Simulation summary

Q: What does optB88-vdW//rev-vdW-DF2 give for CC(O)O(ads) on Mo(321) (remark: the same calculation in rev-vdW-DF2 missed its lab check)?
A: The formation energy w.r.t. CH4(g) + H2O(g) + H2(g) is 0.81 eV.

Q: What does r2SCAN ΔSCF on r2SCAN+rVV10 geometries give for a Cl atom (in BCl2; bonded to B, and to Rh of the surface; one of 2 alike) of reacted BCl3 (split into BCl2 (on Rh) and Cl (on Rh)) on bare Rh(111) surface (at a coverage of 1.01/nm²) (remark: its lab check passed, but had no case like this; other products may be lower)?
A: The Cl 2p3/2 core-electron binding energy (CEBE) from E_F on a scale anchored to one measured line is 198.83 eV.

Q: What does r2SCAN meta-GGA give for the palladium antimonide Pd2Sb (Cmc21) (r2SCAN-relaxed structure, a < c < b)?
A: The ballistic conductance per unit area across the (111) plane is 0.279 ×10¹⁵ S/m².

Task: estimate the one-shot HSE06 on r2SCAN+rVV10 orbitals and geometries result for a free-standing (111) film of 5 cation layers cut from cubic (Fm-3m) ZrO2 (at -3% biaxial strain, bare, held to its symmetry) (remark: this method missed its lab check; keeps its phase only while its symmetry is held; the k-mesh can miss a band edge).
Answer: ionisation energy I from bulk E_v (mean of top and bottom faces) 8.17 eV